Simulation summary

| Compound | System | Functional | Remark | P(attacked)–O(leaving) distance [angstrom] | Distance from the molecule-derived Br to the attacked P site [angstrom] | Distance between the attacking molecule's bromine and the transferring hydrogen [angstrom] | Distance between the leaving O and the transferred H [angstrom] |
|---|---|---|---|---|---|---|---|
| BPSG with an atomic ratio B:P:Si = 3:2:14 (modeled as Si28B6P4O75) | reaction P-O + HBr → P-Br + H-O of one molecule with one P-O bond, one typical 1.56 Å bond, attacked P coordination: 4 O, leaving O coordination: 1 P + 1 Si, angle at leaving O: 138°, molecule adjacent, before reaction | r²SCAN+rVV10 | the glass is a bond-switching model | 1.56 | 5.56 | 1.49 | 5.13 |